Calculated properties

formula & case & method & remark & ΔΔE_TS (covered − clean, each vs. gas phase) [eV] \\
\hline
reaction Ru(cymene)(chd)* → Ru(chd)* + cymene* on Ru(0001) precovered with 0.6 cymene per nm² & 1.59 nm² cell, chd: 1,3-cyclohexadiene, cymene: p-cymene & r2SCAN+rVV10//rev-vdW-DF2 & the same calculation in rev-vdW-DF2 missed its lab check on clean surfaces' barriers; the barrier may be too high, as the path starts above the reactants' lowest state; the clean surface's value is doubtful & 0.31 \\
the reaction MoCl5* → MoCl4* + Cl* on Mo(110) precovered with 10.7 H per nm² & 1.12 nm² cell & rev-vdW-DF2 & this method missed its lab check on clean surfaces' barriers; the saddle has no imaginary mode on a rigid slab; the layer rearranges into a higher form than its reference, and a lower one may exist; the clean surface's value is doubtful & 1.59 \\